Computed values

| crystal | space group | method | result |
|---|---|---|---|
| InGaBSb3 | P3m1, no. 156 | PET-OMAD-S (machine-learned potential) | G_VRH 24.79 GPa; VRH-averaged elastic modulus E 64.59 GPa; elastic modulus C11 81.48 GPa; elastic modulus C12 35.87 GPa; elastic modulus C13 34.46 GPa; elastic modulus C33 126.7 GPa |
| Lu4TiO4Se4 | C2/m, no. 12 | MACE-MPA-0 (machine-learned potential) | G_VRH 44.51 GPa; VRH-averaged elastic modulus E 112.7 GPa |